CdK4O3 (Cc) was studied in r2SCAN shifted to the HSE06 gap, where its principal refractive index at 589 nm (axis inclined 3° to c) equals 1.77, its refractive index along the b axis at 589 nm equals 1.84 and its n (λ = 589 nm, E nearly ⊥ bc) equals 1.92.

Within r2SCAN shifted to the HSE06 gap, RaBe3O4 (P-62c) is found to have an ordinary index n_o at 589 nm (E ⊥ c) of 1.79 and an index of refraction along c at a wavelength of 589 nm of 1.80.

CaFe2P4O14 (P-1) was studied in r2SCAN+U shifted to the HSE06 gap, where its principal refractive index at 589 nm (axis inclined 42° to c) equals 1.74, its principal refractive index at 589 nm (38° from b) equals 1.75 and its principal refractive index at 589 nm (axis inclined 48° to c) equals 1.81.

Within r2SCAN+rVV10 shifted to the HSE06 gap, Re2PCl13 (P2_1/m) is found to have a n(589 nm) at 38° from the a axis of 2.02, a refractive index along the b axis at 589 nm of 2.03 and a principal refractive index at 589 nm (axis inclined 29° to c) of 2.28.

KO8 (P1) was studied in r2SCAN+rVV10 shifted to the HSE06 gap, where its principal refractive index at 589 nm (axis inclined 25° to c) equals 0.57, its principal refractive index at 589 nm (47° from b) equals 0.92 and its principal refractive index at 589 nm (45° from b) equals 1.61.

InMgCeBr6 (P-31c) was studied in r2SCAN+U shifted to the HSE06 gap, where its ordinary index n_o at 589 nm (E ⊥ c) equals 1.85 and its index of refraction along c at a wavelength of 589 nm equals 1.84.

Within r2SCAN+U shifted to the HSE06 gap, VMgBi2O6 (P2_1/c) is found to have a principal refractive index at 589 nm (axis inclined 59° to c) of 2.47, a n(589 nm) at 25° from the a axis of 2.59 and a refractive index along the b axis at 589 nm of 2.61.

Within r2SCAN+rVV10 shifted to the HSE06 gap, Cs2BrF (P4/nmm) is found to have an ordinary index n_o at 589 nm (E ⊥ c) of 1.62 and an index of refraction along c at a wavelength of 589 nm of 1.61.

Within r2SCAN+rVV10 shifted to the HSE06 gap, MnSrBaSe3 (Cmcm) is found to have a refractive index for 589 nm light polarised parallel to the a-axis of 2.43, a refractive index along the b axis at 589 nm of 2.37 and an index of refraction along c at a wavelength of 589 nm of 2.41.

Within r2SCAN shifted to the HSE06 gap, SnCs2Ge3O9 (P6_3/m) is found to have an ordinary index n_o at 589 nm (E ⊥ c) of 1.74 and an index of refraction along c at a wavelength of 589 nm of 1.77.

Mg5P8 (C2/m) was studied in r2SCAN shifted to the HSE06 gap, where its n (λ = 589 nm, E nearly ⊥ ab) equals 3.56, its refractive index along the b axis at 589 nm equals 3.83 and its n(589 nm) at 5° from the a axis equals 3.86.

Within r2SCAN+rVV10 shifted to the HSE06 gap, VS2 (vanadium(IV) sulfide) (P6_3mc) is found to have an ordinary index n_o at 589 nm (E ⊥ c) of 3.98 and an index of refraction along c at a wavelength of 589 nm of 3.56.

Within r2SCAN shifted to the HSE06 gap, Y2(SO4)3 (yttrium sulphate) (C2/c) is found to have a principal refractive index at 589 nm (axis inclined 4° to c) of 1.64, a refractive index along the b axis at 589 nm of 1.67 and a n (λ = 589 nm, E nearly ⊥ bc) of 1.67.

Mg4NCl5 (C2/m) was studied in r2SCAN+rVV10 shifted to the HSE06 gap, where its n(589 nm) at 33° from the a axis equals 1.85, its refractive index along the b axis at 589 nm equals 1.87 and its principal refractive index at 589 nm (axis inclined 20° to c) equals 1.87.

Within r2SCAN shifted to the HSE06 gap, Cs3Cd2PaO6 (P-3m1) is found to have an ordinary index n_o at 589 nm (E ⊥ c) of 1.92 and an index of refraction along c at a wavelength of 589 nm of 1.87.

Pb2MgBr6 (C2/m) was studied in r2SCAN shifted to the HSE06 gap + SOC, where its principal refractive index at 589 nm (axis inclined 27° to c) equals 2.32, its refractive index along the b axis at 589 nm equals 2.35 and its n(589 nm) at 26° from the a axis equals 2.39.

Within r2SCAN+rVV10 shifted to the HSE06 gap, AuYBaSe3 (Cmcm) is found to have a refractive index for 589 nm light polarised parallel to the a-axis of 3.03, a refractive index along the b axis at 589 nm of 2.90 and an index of refraction along c at a wavelength of 589 nm of 3.01.

Nb2CaN4 (Cmcm) was studied in r2SCAN shifted to the HSE06 gap, where its refractive index for 589 nm light polarised parallel to the a-axis equals 4.71, its refractive index along the b axis at 589 nm equals 3.43 and its index of refraction along c at a wavelength of 589 nm equals 3.76.

Within r2SCAN+U shifted to the HSE06 gap, K2FeCr2O8·2H2O (P-1) is found to have a n (λ = 589 nm, E nearly ⊥ bc) of 1.60, a principal refractive index at 589 nm (axis inclined 26° to c) of 1.96 and a principal refractive index at 589 nm (45° from b) of 2.11.

Pb2Rb2Te2Se (C2/m) was studied in r2SCAN shifted to the HSE06 gap + SOC, where its n (λ = 589 nm, E nearly ⊥ ab) equals 2.49, its refractive index along the b axis at 589 nm equals 2.90 and its n(589 nm) at 8° from the a axis equals 2.97.

Within r2SCAN+rVV10 shifted to the HSE06 gap, Li2KAsBr6 (R-3) is found to have an ordinary index n_o at 589 nm (E ⊥ c) of 2.14 and an index of refraction along c at a wavelength of 589 nm of 2.08.

Within r2SCAN shifted to the HSE06 gap, InIr2Ta2Sb (I-42d) is found to have an ordinary index n_o at 589 nm (E ⊥ c) of 4.95 and an index of refraction along c at a wavelength of 589 nm of 4.96.

Within r2SCAN+U+rVV10 shifted to the HSE06 gap, VCd3Cl8 (R-3m) is found to have an ordinary index n_o at 589 nm (E ⊥ c) of 1.92 and an index of refraction along c at a wavelength of 589 nm of 1.85.

C9H10N4O2S (P-1) was studied in r2SCAN+rVV10 shifted to the HSE06 gap, where its principal refractive index at 589 nm (axis inclined 47° to c) equals 1.54, its principal refractive index at 589 nm (26° from b) equals 1.93 and its n(589 nm) at 42° from the a axis equals 2.10.